Ba2SrS3 (P-3m1), at 600 K by r2SCAN+rVV10 → lattice contribution to the thermal conductivity 2.4 W/(m·K), monoisotopic lattice thermal conductivity 2.4 W/(m·K), phonon thermal conductivity for a grain size of 100 nm 1.7 W/(m·K), lattice contribution to the thermal diffusivity 1.8 mm²/s, C_V 1.33 MJ/(m³ K), specific-heat-weighted anharmonic phonon linewidth in percent of frequency 4.5
BaLaAuTeSe₂ (Cmcm) by r2SCAN + SOC → intrinsic conductivity normalised by the relaxation time τ at 900 K 0.0016 ×10¹⁸ per Ω m s
SrAg₂GeS₄ (I222) by r2SCAN → c_v at 298 K 0.366 kJ/(kg K)
Ge3As2Te6 (R-3m) by r2SCAN+rVV10 (remark: has imaginary modes; may be too low, without LO-TO splitting) → phonon cutoff frequency 192 cm-1